Calculated properties

MS2 run on rhombohedral CrAsBr [R3m], Si incorporated on the As sublattice (site 2 of 2), doped with 6.25% silicon finished: net spin magnetization integrated over the cell = 33 μB, largest local magnetic moment (spin contribution) = 2.641 μB
HSE06@PBE run on rhombohedral AlBN2 [R3m], (11-20) surface plane, 5.7 Å thin film finished: VBM depth below vacuum = 6.20 eV
vdW-DF2 run on tetragonal WGeSi [I4mm], neutral vacant Si site, 27-atom host supercell finished: electronic density of states near the Fermi level (within about 0.4 eV) = 0.368 states/eV per atom
DFT-PBE run on zinc-blende cadmium(II) selenide, (110) surface plane, 10.9 Å thin film finished: electron affinity = 4.49 eV [experiment: CdSe (P63mc): electron affinity = 4.95 eV (approximate value)]
DFT-PBE run on orthorhombic ordered Zr0.5Ti0.5Si [Pmn21], (100) surface plane, 3.7 Å thin film (remark: doubtful: it includes the strain energy of another functional's geometry) finished: surface energy σ = 1.96 J m⁻²
r2SCAN+D3(BJ)+SOC run on monoclinic ordered CuInS1.5Se0.5 [C2], neutral Se antisite on the S site (site 1 of 2), 32-atom simulation cell, with respect to the elemental phases (remark: doubtful: it includes the strain energy of another functional's geometry) finished: energy of formation = 0.38 eV
optB86b-vdW run on trigonal germanium(IV) selenide [P-3m1], 2D form, 2-layer finished: vacuum work function = 5.72 eV
DFT-PBE run on B27 iron monoboride, (001) surface plane, 4.0 Å thin film finished: total magnetic moment per atom = 0.99 μB/atom
r2SCAN0 run on rhombohedral ordered In2Si1.5Ge0.5O7 [R-3m] finished: calculated electronic band gap = 4.34 eV
SCAN run on AlInSc2O6 [Cm] finished: calculated electronic band gap = 3.45 eV
DFT (LDA) run on Pb4CdSTe4 [R3m], (11-20) surface, 6.6 Å film finished: electron affinity = 4.54 eV
DFT-PBEsol run on FeB-type titanium monosilicide [Pnma], (100) surface plane, 9.7 Å thin film finished: surface energy σ = 2.61 J m⁻²
DFT-PBEsol run on trigonal Ga3PAsSb [P3m1], (11-20) surface plane, 6.1 Å thin film finished: VBM depth below vacuum = 5.01 eV
HSE03 run on monoclinic AuAlAsBr [Cc], Si incorporated on the Al sublattice, sublattice concentration 1/8 (remark: doubtful) finished: calculated largest energy gap near the Fermi level = 0.861 eV
DFT-r2SCAN run on Mn3Sn [P63/mmc], (0001) surface, 8.5 Å film finished: total magnetic moment per atom = 2.42 μB/atom
PBE+D4 run on rhombohedral InGaS3 [R32], (10-10) surface plane, 7.4 Å thin film finished: electron affinity = 5.02 eV